Computed values

Calculations on Ru(CH2CHCHCH2)(CO)2_ads on ruthenium (0001) with rev-vdW-DF2 yield a shortest adsorbate-surface Ru-Ru bond length of 2.43 Å, a minimum adsorbate–surface C–Ru distance of 1.96 Å, a minimum adsorbate–surface H–Ru distance of 1.95 Å, a d_C–H of the adsorbed species of 1.16 Å, a longest Ru–C bond in the adsorbed species of 2.26 Å and a longest C–C bond in the adsorbed species of 1.49 Å.